Calculated properties

TaTiNb$_4$Ge$_4$ (P4/m, #83), +2.25% biaxial strain parallel to (110) / LDA / N(E) within ~0.2 eV of E$_F$ 0.572 states/eV per atom
Ti$_2$Rh (I4/mmm, #139) / vdW-DF-cx / N(E) within ~0.2 eV of E$_F$ 0.484 states/eV per atom / average Fermi velocity 4.026 10⁵ m/s
AlPd$_2$Cu (P4/mmm, #123) / GGA-PBEsol / atomic volume 13.4 Å³ per atom
FeCoB2 (P21/m), P21/m order with 60% unlike pairs / r²SCAN / net spin moment 0.34 Bohr magnetons per atom
C$_{10}$H$_{24}$Cu$_2$N$_4$O$_8$ (P$\bar{1}$, #2) / SCAN+rVV10 (remark: not the ground state) / calculated bandgap energy 1.44 eV
FePd$_6$Cu (P4/mmm, #123) / LDA / N(E) within ~0.2 eV of E$_F$ 1.012 states/eV per atom / spin polarisation near the Fermi level -19.27 % / modulus of rigidity (Hill average) 75.05 GPa / polycrystalline Young's modulus (Hill) 202.1 GPa / C$_{11}$ 280.9 GPa / C$_{12}$ 186.5 GPa
C$_6$H$_7$NTe$_3$ (P2$_1$/m, #11) / HSE06+D3 / calculated bandgap energy 0.87 eV
Au$_6$Mn$_5$ (Immm, #71), pressurized to 8 GPa / GGA-PBEsol / N(E) within ~0.4 eV of E$_F$ 0.567 states/eV per atom / spin polarisation near the Fermi level 3.69 % / maximum site-projected spin moment 3.634 Bohr magnetons
Ni$_3$AgSn$_3$ (Cm, #8) / GGA-PBEsol / N(E) within ~0.2 eV of E$_F$ 0.512 states/eV per atom
Fe$_2$AlSi (P4/mmm, #123) / HSE / enthalpy of formation 0.04 eV atom⁻¹
In$_2$B$_2$N$_3$P (Imm2, #44), lattice fixed to that of In$_2$B$_2$N$_3$As / MS2 (remark: doubtful: the gap is so narrow that the bands may be crossed or inverted) / calculated direct gap E$_g$,dir 0.138 eV
Sc6Co3AsP2 (C2), at 7.5 GPa / HSE / N(E) within ~0.4 eV of E$_F$ 0.359 states/eV per atom
Hg3SSe2 (P3m1) / GGA-PBEsol / atomic volume 27.8 Å³ per atom
CaCoGe (P4/nmm, #129) / GGA-PBEsol / K$_0$ 62 GPa
Ba$_2$Cu$_2$NiO$_2$Se$_2$ (I4/mmm, #139) / GGA-PBEsol (remark: doubtful) / spin polarisation near the Fermi level -34.95 % / maximum site-projected spin moment 0.469 Bohr magnetons
AlTi$_2$BiO$_6$ (I4mm, #107) / r²SCAN / calculated bandgap energy 0.00 eV